Simulation summary

amorphous indium gallium zinc oxide with an atomic ratio of In:Ga:Zn = 3:2:1, O atom (bonded to 2 In and 1 Ga at 1.84 to 2.10 Å), sample 4, generated by quenching, no defect introduced by HSE06 on r2SCAN geometries (remark: such values missed their lab check; a learned potential made the glass; the sign means little, as η is near 1) → quadrupole coupling C_Q of ¹⁷O 4.69 MHz
the reactant complex of the gas-phase ligand exchange Ti(CH3)Cl3 + Al(N(CH3)2)3 → Ti(N(CH3)2)Cl3 + Al(N(CH3)2)2(CH3), singlet by r2SCAN-D4//ωB97X-D3(BJ) (remark: not checked against measurements) → enthalpy at 298 K relative to the separated reactants -117.0 kJ/mol